Calculations on a neutral Ge monovacancy (site 2 of 2) in Ge₃Si₁₃ (C2) (48-atom simulation cell, Ge-rich chemical potentials) with SevenNet-0 (machine-learned potential) yield an E_form of 2.29 eV. With HSE06, we obtain for a neutral Cr-on-P antisite (9-fold site) in Cr₆UP₄ (P6̄m2) (33-atom supercell, elemental reference states) (remark: doubtful: it includes the strain energy of another functional's geometry) an E_form of 3.73 eV. With PET-OMat-S (machine-learned potential), we obtain for a neutral Cu interstitial defect in lanthanum niobate (P2/c) (24-atom supercell, elemental reference states) an E_form of 2.88 eV. With rev-vdW-DF2, we obtain for a neutral Cu-on-Ca antisite in Cu₂Ca₂PAs (P6̄m2) (24-atom supercell, elemental reference states) an E_form of 3.53 eV. With r2SCAN+SOC, we obtain for a neutral P vacancy in La2PTe (R-3m) (28-atom cell, from the pure elements) (remark: doubtful: it includes the strain energy of another functional's geometry) an E_form of 4.51 eV. Calculations on a neutral Al-on-Y antisite in Al₈NiY₂ (P4/mmm) (33-atom supercell, elemental reference states) with r²SCAN yield an E_form of 2.80 eV. With r2SCAN+D3(BJ)-ATM, we obtain for a neutral S monovacancy (site 1 of 4) in Sn₄GeS₄Se₆ (P3m1) (45-atom supercell, elemental reference states) (remark: doubtful: the cell, or its vacuum, may be too small for this result) an E_form of -0.32 eV. Calculations on a neutral Ga-on-Zn antisite (site 1 of 3) in Ba2Zn4Ga3Ge (C222) (30-atom cell, from the pure elements) with HSE06 (remark: doubtful: it includes the strain energy of another functional's geometry) yield an E_form of -0.55 eV. Calculations on a neutral Cd-on-Hg antisite (next to 4 S) in Hg₂Cd₅S₆Se (Imm2) (28-atom supercell, elemental reference states) with HSE06 (remark: doubtful: it includes the strain energy of another functional's geometry) yield an E_form of -1.07 eV. With MS-B86bl, we obtain for a neutral Bi monovacancy in BiInAg (F4̄3m) (24-atom supercell, elemental reference states) an E_form of 0.56 eV. With GGA-PBEsol, we obtain for a neutral Ta monovacancy (site 1 of 4) in MoNbTa₄C₃ (P3m1) (36-atom supercell, elemental reference states) an E_form of 5.27 eV. With HSE06, we obtain for a neutral O monovacancy (3-fold site) in CrVO4-type aluminum orthophosphate (48-atom supercell, elemental reference states) (remark: doubtful: it includes the strain energy of another functional's geometry) an E_form of 5.57 eV. With TM, we obtain for a neutral Ge monovacancy in Au₆Ba₂Ge₃ (P31m) (33-atom supercell, elemental reference states) (remark: doubtful: it includes the strain energy of another functional's geometry) an E_form of 0.95 eV. With rMS-RPBEl, we obtain for a neutral Al-on-Ni antisite in L21 AlNi₂Hf (32-atom supercell, elemental reference states) (remark: doubtful: it includes the strain energy of another functional's geometry) an E_form of 1.07 eV. With PET-MAD-S 1.6 (machine-learned potential), we obtain for a neutral In monovacancy (10-fold site) in In₄Au₃ (C2/m) (28-atom simulation cell, Au-rich chemical potentials) (remark: doubtful) an E_form of 0.33 eV. Calculations on a neutral S monovacancy (next to 2 Mo and 1 V) in a sheet of NbMoVS₆ (27-atom supercell, elemental reference states) with HSE06 (remark: doubtful: it includes the strain energy of another functional's geometry) yield an E_form of 2.65 eV. With r²SCAN, we obtain for a neutral Ru monovacancy in Zn₂CuRu (P4/mmm) (32-atom supercell, elemental reference states) an E_form of 0.82 eV. Calculations on a neutral Ca interstitial in calcium iodide (R3̄m) (36-atom simulation cell, I-rich chemical potentials) with rVV10 yield an E_form of 7.13 eV. With MS-B86bl, we obtain for a neutral Ne interstitial in K3YCl6 (R-3) (30-atom cell, from the pure elements) (remark: doubtful: it includes the strain energy of another functional's geometry) an E_form of 0.27 eV. With HSE06, we obtain for a neutral Au-on-Cu antisite in AuCu2Zn (P4/mmm) (32-atom cell, from the pure elements) (remark: doubtful: it includes the strain energy of another functional's geometry) an E_form of 0.18 eV. Calculations on a neutral Sb-on-P antisite (site 2 of 3) in Ga₆P₃As₂Sb (Pmm2) (24-atom supercell, elemental reference states) with HSE06 (remark: doubtful: it includes the strain energy of another functional's geometry) yield an E_form of 0.78 eV. Calculations on a neutral Tl monovacancy in GaTlO₂ (Ima2) (32-atom supercell, elemental reference states) with SOGGA (remark: doubtful: it includes the strain energy of another functional's geometry) yield an E_form of 1.63 eV. With r2SCAN+D3(BJ)+SOC, we obtain for a neutral Cu monovacancy (9-fold site) in cuprous telluride (C2/m) (24-atom simulation cell, Te-rich chemical potentials) (remark: doubtful: it includes the strain energy of another functional's geometry) an E_form of 0.18 eV. Calculations on a neutral Se vacancy (site 4 of 5) in PtSeTe (P3m1) (45-atom cell, from the pure elements) with r²SCAN (remark: doubtful: it includes the strain energy of another functional's geometry) yield an E_form of 1.59 eV.